Formula; Symmetry; Case; Method; Result; experimental value
hexagonal ZnZr4N3; No. 194; -; DFT-r2SCAN; "shear modulus μ 99 GPa; Young's modulus (Y) 251 GPa"; -
tetragonal La2SnO; No. 122; (310) facet; DFT-r2SCAN; E_surf 0.70 J m-2; -
monoclinic SrBeI4; No. 14; -; DFT-HSE06; calculated energy band gap 4.48 eV; -
orthorhombic NH4RbCd2F6; No. 31; -; r2SCAN+rVV10; bulk modulus K 67 GPa; -
triclinic Mg11InSe4S8; No. 1; -; r2SCANh; atomic volume 24.1 Å^3/atom; -
rhombohedral Mg2In2Se5; No. 160; -; r2SCAN+U+rVV10; atomic volume 26.7 Å^3/atom; -
hexagonal Hf13TaAs14; No. 173; -; DFT-r2SCAN; "shear modulus μ 74 GPa; Young's modulus (Y) 189 GPa"; -
trigonal Co3Cu5C; No. 164; -; DFT-r2SCAN; atomic volume 10.7 Å^3/atom; -
cubic LiSc4Fe3Ir8; No. 221; -; DFT-r2SCAN; formation enthalpy -0.58 eV/atom; -
orthorhombic Ba2PdHO2; No. 71; -; r2SCAN+rVV10; "E_surf for the lowest-energy termination of the most easily formed face 0.51 J m-2; work function of the most stable termination of the lowest-energy surface 1.08 eV"; -
SrH2S4; P-1; (001) surface; r2SCAN+rVV10; "VBM depth below vacuum (semi-local functional) 5.57 eV; semilocal EA 3.80 eV"; -
tetragonal Pt3Sn; No. 139; (213) facet; DFT-r2SCAN; work function 5.05 eV; -
monoclinic CsK2In2AlSe6; No. 5; -; r2SCAN+rVV10; "Wulff-shape surface energy Σγ_hkl A_hkl/ΣA_hkl 0.27 J m-2; area fraction of the dominant facet family in the Wulff shape 60 %; particle flatness (Wulff model) 3.14"; -
orthorhombic Y3Ge2Si; No. 63; -; DFT-HSE06; calculated energy band gap 0.00 eV; -
hexagonal La3Lu3MoSn2; No. 189; (10-10) facet; DFT-r2SCAN; E_surf 1.03 J m-2; -
tetragonal BiMgTaO6; No. 102; -; r2SCAN+rVV10; "calculated density 7.86 g/cm^3; signed distance to the hull of all other phases (positive above) 47 meV atom⁻¹; atomization energy per atom 5.57 eV/atom"; -
Ta2N; P-3m1; -; DFT-r2SCAN; "shear modulus μ 119 GPa; Young's modulus (Y) 315 GPa"; Ta2N (P63/mmc): Young's modulus 400 GPa (film, vacuum annealed at 600 C, on sapphire, nanoindentation)
monoclinic Na3BiO4; No. 13; -; r2SCAN+rVV10; bulk modulus K 72 GPa; -
monoclinic CuMn2CrO6; No. 12; -; DFT-r2SCAN; atomic volume 12.1 Å^3/atom; -
monoclinic CuAlF6; No. 14; -; r2SCAN+rVV10; atomic volume 10.5 Å^3/atom; -
monoclinic Pd3B; No. 14; (11-1) facet; DFT-r2SCAN; work function 4.62 eV; -
tetragonal MgCdTe2; No. 122; -; an optimally tuned hybrid (PBE-based); "tuned short-range Hartree–Fock exchange fraction 40.5 %; Wannier spread Ω of the orbital used for tuning 3.01 Å²"; -
Li3Ga4SbTe6; R3; -; DFT-r2SCAN; "calculated density 4.74 g/cm^3; signed distance to the hull of all other phases (positive above) 4 meV atom⁻¹; atomization energy per atom 2.97 eV/atom"; -
triclinic Yb2ScTaO6; No. 2; -; DFT-r2SCAN; calculated energy band gap 0.45 eV; -
trigonal CsLa2Te3; No. 164; -; DFT-r2SCAN; "calculated density 5.45 g/cm^3; signed distance to the hull of all other phases (positive above) 11 meV atom⁻¹; atomization energy per atom 4.34 eV/atom; density of states at the Fermi level 0.36 per eV per atom"; -
triclinic LiSiSe2; No. 2; -; the study of doping limits (r2SCAN, against HSE06's band edges); "p-type pinning level E_pin − E_VBM 0.65 eV; CBM energy minus n-type Fermi-level pinning energy 0.98 eV; minimum of the electron and hole doping limits 0.65 eV"; -
Eu4Hf13N21; C2/m; -; DFT-r2SCAN; atomic volume 12.8 Å^3/atom; -
tetragonal Ti2Os4AlSb; No. 123; -; DFT-r2SCAN; "shear modulus μ 146 GPa; Young's modulus (Y) 370 GPa"; -
monoclinic RbK2NaMg6Sn2O12; No. 12; -; DFT-r2SCAN; net magnetic moment μ 0.00 Bohr magnetons per atom; -
YCo2P2; I4/mmm; (101) surface; DFT-r2SCAN; work function 4.84 eV; -
tetragonal Nb2HgZn5; No. 123; (001) facet; DFT-r2SCAN; non-dissociative CH4 adsorption energy with the r2SCAN functional -0.19 eV; -
orthorhombic CaLaAg3; No. 63; (010) facet; RPBE; "DFT (RPBE) adsorption energy for H* -0.25 eV; CO adsorption energy (RPBE) -0.40 eV; RPBE adsorption energy of H relative to that of CO 0.16 eV"; -